Simulation summary

| compound | space group | case | functional | remark | result |
|---|---|---|---|---|---|
| La2Pd4Sb3As | P-4m2 | neutral Pd-site vacancy (site 2 of 3), 30-atom simulation cell | r2SCAN meta-GGA | - | density of states within about 0.4 eV of the Fermi energy 0.392 states/eV per atom |
| Au3Sb2 | P2_1/c | - | HSE06 hybrid DFT | - | density of states within about 0.4 eV of the Fermi energy 0.321 states/eV per atom |
| CsNi2F6 | I41/amd | neutral Cs vacancy, 36-atom cell | DFT (PBEsol) | - | density of states within about 0.4 eV of the Fermi energy 0.369 states/eV per atom; spin polarization around the Fermi energy 12.72 %; total spin magnetic moment of the cell 11 μ_B; largest local magnetic moment (spin contribution) 1.151 μ_B |
| Ca3Au4Zn7 | P-1 | neutral Au-site vacancy (5-fold site), 28-atom simulation cell | r2SCAN+SOC | - | density of states within about 0.4 eV of the Fermi energy 0.393 states/eV per atom |
| η2-AlCu | C2/m | neutral Cu-site vacancy (site 2 of 3), 30-atom simulation cell | rev-vdW-DF2 | - | density of states within about 0.4 eV of the Fermi energy 0.208 states/eV per atom |
| Sc3Pd12Sb | P4/mmm | neutral Pd-site vacancy (site 1 of 5), 32-atom simulation cell | GAM | - | density of states within about 0.4 eV of the Fermi energy 0.382 states/eV per atom |
| Pt5GaBi | P4/mmm | Pb substituting for Bi, 1 in 4 | LDA (VWN) | - | density of states within about 0.4 eV of the Fermi energy 0.434 states/eV per atom |
| MnFe3Co | I4mm | - | DFT-LDA | - | density of states within about 0.4 eV of the Fermi energy 1.272 states/eV per atom; spin polarization around the Fermi energy 2.48 %; largest local magnetic moment (spin contribution) 2.434 μ_B |
| Y2PdGa7 | P4mm | neutral Ga-site vacancy (site 1 of 5), 30-atom simulation cell | HSE06 hybrid DFT | - | density of states within about 0.4 eV of the Fermi energy 0.275 states/eV per atom |
| WPd9Zn2 | P4/mmm | Ni substituting for Pd (site 2 of 4), substituted fraction x = 1/36 | r2SCAN meta-GGA | - | density of states within about 0.4 eV of the Fermi energy 0.602 states/eV per atom; spin polarization around the Fermi energy -6.41 %; largest local magnetic moment (spin contribution) 1.153 μ_B |
| Zr2TiSe3Te3 | P3m1 | - | r2SCAN meta-GGA | doubtful: the average over energy may be far from the value at the Fermi level itself, and can even change the other way | density of states within about 0.4 eV of the Fermi energy 0.264 states/eV per atom |
| MoNiAl10 | R-3 | Mn substituting for Ni, substituted fraction x = 1/4 | DFT (PBEsol) | - | density of states within about 0.4 eV of the Fermi energy 0.469 states/eV per atom |
| Pd5Ag | C2/m | - | DFT (PBEsol) | - | density of states within about 0.4 eV of the Fermi energy 1.473 states/eV per atom; G_H 52.16 GPa; Hill Young's modulus E_H 143.2 GPa; Poisson's ratio (Voigt–Reuss–Hill average) 0.373; v_L (polycrystal) 4.647 km s⁻¹; transverse acoustic velocity v_T in polycrystalline form 2.092 km s⁻¹ |
| Sr2GaAl7 | P-4m2 | neutral Al-site vacancy (site 4 of 5), 40-atom simulation cell | r2SCAN+SOC | - | density of states within about 0.4 eV of the Fermi energy 0.273 states/eV per atom |
| PtPd3Te8 | P-3m1 | - | r2SCAN+SOC | - | density of states within about 0.4 eV of the Fermi energy 0.455 states/eV per atom |
| V2Ru3Ir3 | P-6m2 | - | mBEEF | - | density of states within about 0.4 eV of the Fermi energy 1.015 states/eV per atom |
| Rh3Cu3S8 | R-3m | - | HSE06 hybrid DFT | - | density of states within about 0.4 eV of the Fermi energy 0.479 states/eV per atom |
| CaRhZn | Pnma | - | DFT-LDA | - | density of states within about 0.4 eV of the Fermi energy 0.433 states/eV per atom |
| Co3Si | P63/mmc | Re substituting for Si, 1 in 6 | r2SCAN meta-GGA | - | density of states within about 0.4 eV of the Fermi energy 1.072 states/eV per atom |
| Ca2LaAlN | P2/m | Zn substituting for Al, 1 in 6 | r2SCAN+rVV10 | - | density of states within about 0.4 eV of the Fermi energy 0.718 states/eV per atom |
| Ir4NbSn7 | Amm2 | intermediate defect pair | HSE06 hybrid DFT | - | density of states within about 0.4 eV of the Fermi energy 0.305 states/eV per atom |
| β-Co | - | substitutional Pb dopant, substituted fraction x = 1/27 | BLYP | - | density of states within about 0.4 eV of the Fermi energy 1.119 states/eV per atom; spin polarization around the Fermi energy -60.89 %; largest local magnetic moment (spin contribution) 1.646 μ_B |
| NiCu15 | P-6m2 | neutral O in an interstitial position, 48-atom simulation cell | HSEsol | - | density of states within about 0.4 eV of the Fermi energy 0.239 states/eV per atom |
| PdPt2Sb2 | R-3m | Ga substituting for Sb, substituted fraction x = 1/14 | MS1 | - | density of states within about 0.4 eV of the Fermi energy 0.382 states/eV per atom |
| Zr7Te | Fm-3m | Br substituting for Te, substituted fraction x = 1/4 | HSE06 hybrid DFT | - | density of states within about 0.4 eV of the Fermi energy 0.952 states/eV per atom |
| Zr2PdAl3 | R-3m | - | MS-PBEl | - | density of states within about 0.4 eV of the Fermi energy 0.827 states/eV per atom |
| La2Au3GaAl4 | P-4m2 | Sn substituting for Al (site 2 of 3), doped with 25% tin | HSE06 hybrid DFT | - | density of states within about 0.4 eV of the Fermi energy 0.286 states/eV per atom |
| MnGaAl | P4_2/mmc | neutral Ga-on-Mn antisite, 24-atom simulation cell | r2SCAN meta-GGA | - | density of states within about 0.4 eV of the Fermi energy 0.403 states/eV per atom; spin polarization around the Fermi energy -12.81 %; total spin magnetic moment of the cell 12.72 μ_B; largest local magnetic moment (spin contribution) 2.536 μ_B |
| Sc2Zr2BiAs | I4mm | neutral Zr-on-Bi antisite, 30-atom simulation cell | HSE06 hybrid DFT | - | density of states within about 0.4 eV of the Fermi energy 0.692 states/eV per atom |
| Pt9Cu3B5 | P-62m | - | r2SCAN meta-GGA | - | density of states within about 0.4 eV of the Fermi energy 0.257 states/eV per atom |
| ThOs2 | Fd-3m | Cu substituting for Os, 1 in 16 | MS0 | - | density of states within about 0.4 eV of the Fermi energy 0.951 states/eV per atom |
| HfTiMoCo | F-43m | Ru substituting for Co, 1 in 8 | HISS | - | density of states within about 0.4 eV of the Fermi energy 0.467 states/eV per atom |